1. 4H-SiC (P63mc), F on C's site next to interstitial O, 4H polytype, charge 0, Cs symmetry, atom: the defect's F, with 2 Si and 1 O as neighbours: DFT (r2SCAN) on-site force constant (stiffest axis, with all other atoms held) 13.2 eV/Å², on-site force constant (middle axis, with all other atoms held) 12.6 eV/Å², on-site force constant (softest axis, with all other atoms held) 6.07 eV/Å²
2. aluminum nitride, scandium replacing aluminum next to the nitrogen self-interstitial, charge -3, Cs symmetry, atom: the defect's N, with 5 Al, 1 Sc and 3 N as neighbours: DFT (r2SCAN) on-site force constant (stiffest axis, with all other atoms held) 30.6 eV/Å², on-site force constant (middle axis, with all other atoms held) 24.7 eV/Å², on-site force constant (softest axis, with all other atoms held) 19.5 eV/Å²